{"formula": "In2Al3P2As3", "sg": "C2, monoclinic", "xc": "PBEsol", "lowest zone-centre optic mode frequency (negative when imaginary) [cm-1]": 72.05}
{"formula": "Mg2HgZn2Te5", "sg": "Imm2", "xc": "PBEsol", "lowest zone-centre optic mode frequency (negative when imaginary) [cm-1]": 27.17}
{"formula": "ScVO3", "sg": "R-3, rhombohedral", "xc": "CHGNet 0.3.0 (machine-learned potential)", "lowest zone-centre optic mode frequency (negative when imaginary) [cm-1]": 139.3}
{"formula": "WRh3", "sg": "I4/mmm, tetragonal", "xc": "PBEsol", "lowest zone-centre optic mode frequency (negative when imaginary) [cm-1]": 106.5}
{"formula": "CrRu5", "sg": "Cm, monoclinic", "xc": "PET-OMat-S (machine-learned potential)", "lowest zone-centre optic mode frequency (negative when imaginary) [cm-1]": 121.8}
{"formula": "CdHg4S5", "sg": "Cm", "xc": "Stillinger-Weber (force field)", "lowest zone-centre optic mode frequency (negative when imaginary) [cm-1]": 60.83}
{"formula": "K2NaNbSe4", "sg": "I-42m, tetragonal", "xc": "PET-MAD-S 1.6 (machine-learned potential)", "lowest zone-centre optic mode frequency (negative when imaginary) [cm-1]": 58.90}
{"formula": "HfZrN2", "sg": "Pmmn", "xc": "PET-OMat-S (machine-learned potential)", "lowest zone-centre optic mode frequency (negative when imaginary) [cm-1]": 109.6}
{"formula": "Ir3CuAl4", "sg": "P4/mmm, tetragonal", "xc": "PBEsol", "lowest zone-centre optic mode frequency (negative when imaginary) [cm-1]": 74.88}
{"formula": "BaPbCl4", "sg": "P4/mmm", "xc": "PET-OMat-S (machine-learned potential)", "lowest zone-centre optic mode frequency (negative when imaginary) [cm-1]": 10.33}
{"formula": "Sn2InSbSe5", "sg": "Cmc21", "xc": "r2SCAN+rVV10", "lowest zone-centre optic mode frequency (negative when imaginary) [cm-1]": 22.90}
{"formula": "SrPt3Si2", "sg": "P63/mmc, hexagonal", "xc": "SevenNet-0 (machine-learned potential)", "lowest zone-centre optic mode frequency (negative when imaginary) [cm-1]": 22.82}
{"formula": "YNbN2", "sg": "P63/mmc, hexagonal", "xc": "PET-OMat-S (machine-learned potential)", "lowest zone-centre optic mode frequency (negative when imaginary) [cm-1]": 112.5}
{"formula": "Hg3Zn2Te5", "sg": "C2", "xc": "Stillinger-Weber (force field)", "lowest zone-centre optic mode frequency (negative when imaginary) [cm-1]": 54.48}
{"formula": "Sr3Pd2Sn3", "sg": "C2/m, monoclinic", "xc": "r2SCAN", "lowest zone-centre optic mode frequency (negative when imaginary) [cm-1]": -25.51}
{"formula": "TaRh8", "sg": "I4/mmm", "xc": "PET-OMat-S (machine-learned potential)", "lowest zone-centre optic mode frequency (negative when imaginary) [cm-1]": 118.3}